Calculated properties

Q: What does MACE-MPA-0+D3(BJ) (machine-learned potential) give for Hf3S4Se2 (Cm, monoclinic) (remark: without LO-TO splitting)?
A: The highest-frequency Γ mode without LO–TO splitting is 320 cm^-1.

Q: What does SevenNet-l3i5 (machine-learned potential) give for TaSiC2 (P63mc) (remark: without LO-TO splitting)?
A: The highest-frequency Γ mode without LO–TO splitting is 752 cm^-1.